Simulation summary

Stillinger-Weber (force field) run on Cd₇S₆Se (space group R3m, No. 160) finished: bulk modulus = 60 GPa
PBEsol run on Ti2RuCu (space group Fm-3m) finished: bulk modulus = 187 GPa
r²SCAN run on chalcopyrite MgGeAs₂ finished: bulk modulus = 60 GPa
PBEsol run on LiCuGa₂SeS₃ (space group Cm, No. 8) finished: bulk modulus = 64 GPa
HSE06 run on Cu₂PS₄ (space group I4̄2m, No. 121) (remark: doubtful: it relaxed to a cell whose proportions differ from the given one's by over 8%) finished: bulk modulus = 46 GPa
MACE-MPA-0 (machine-learned potential) run on V₆Mo₃ZnW₂ (space group Immm, No. 71) finished: bulk modulus = 238 GPa
PBEsol run on Ba₂SrB₂O₆ (space group C2/m, No. 12) finished: bulk modulus = 82 GPa
HSE06 run on ZrIr₂Li (space group P4/mmm, No. 123) finished: bulk modulus = 185 GPa
EAM (force field) run on TaNi₅ (space group F4̄3m, No. 216) finished: bulk modulus = 158 GPa
PET-MAD-S 1.6+D3(BJ) (machine-learned potential) run on Zn₄SeS₃F₄ (space group P1, No. 1) finished: bulk modulus = 19 GPa
PET-OMAD-S (machine-learned potential) run on B₄As₃P (space group Cm, No. 8) finished: bulk modulus = 137 GPa
LDA run on Lu₂TeSeH₂ (space group P6̄m2, No. 187), SL with (m, n) = (1, 1) finished: bulk modulus = 95 GPa
PBEsol run on Rb₂CaCd₂Te₄ (space group C2/m, No. 12) finished: bulk modulus = 20 GPa
SevenNet-0 (machine-learned potential) run on Sc3Ru2Au (space group P4/mmm) finished: bulk modulus = 142 GPa
SevenNet-0 (machine-learned potential) run on TiTaSi₃C₅ (space group P3m1, No. 156) finished: bulk modulus = 194 GPa
HISS run on WMnAl (space group I4mm, No. 107) finished: bulk modulus = 229 GPa
LDA run on LiAgAl₂Te₄ (space group I4̄, No. 82) finished: bulk modulus = 42 GPa
LDA run on Li₂LaAlO₄ (space group I4̄2m, No. 121) finished: bulk modulus = 135 GPa
PET-MAD-S 1.6 (machine-learned potential) run on Mg₂Zn₃Al (space group R3̄m, No. 166) finished: bulk modulus = 63 GPa
PBEsol run on K2Na2MgZn3P4 (space group Fmm2) finished: bulk modulus = 32 GPa
PBEsol run on ordered Mg₀.₅Hg₀.₅SiAs₁.₅P₀.₅ (space group P1, No. 1) finished: bulk modulus = 68 GPa
LDA+SOC run on PtPb₂ (space group Fm3̄m, No. 225) finished: bulk modulus = 92 GPa
SevenNet-l3i5+D3(BJ) (machine-learned potential) run on ordered K₀.₅Rb₀.₅MgAgTe₂ (space group C222, No. 21) finished: bulk modulus = 24 GPa
PBEsol run on HfPdCuGe2 (space group I-4m2) finished: bulk modulus = 153 GPa
SevenNet-l3i5 (machine-learned potential) run on La₃GaO (space group Pm3̄m, No. 221) finished: bulk modulus = 61 GPa
PET-OMAD-S (machine-learned potential) run on ordered In₀.₂Ga₀.₆Al₀.₂N (space group R3m, No. 160) finished: bulk modulus = 169 GPa
PBEsol run on La₅YAu₄Hg₂ (space group I4mm, No. 107) finished: bulk modulus = 71 GPa
PBEsol run on CuScSe2 (space group I-42d) finished: bulk modulus = 66 GPa
PBEsol run on Sc2Au2CuZnAl2 (space group P-4m2) finished: bulk modulus = 120 GPa
PET-OMat-S (machine-learned potential) run on VNbP₂ (space group P3̄m1, No. 164) finished: bulk modulus = 158 GPa
PBEsol run on Ta₃V₂CN₄ (space group P6̄m2, No. 187) finished: bulk modulus = 341 GPa
PBEsol run on Hf4C2AsTe (space group P-6m2) finished: bulk modulus = 169 GPa